Calculations on the platinum iridium oxide Pt2IrO6 (C2/m) with r2SCAN+rVV10 yield a lattice vibrational free energy at 50 K of 77 meV/atom, a lattice vibrational free energy at 100 K of 76 meV/atom, a lattice vibrational free energy at 200 K of 68 meV/atom, a lattice vibrational free energy at 298 K of 54 meV/atom, a lattice vibrational free energy at 600 K of -21 meV/atom and a lattice vibrational free energy at 1000 K of -175 meV/atom.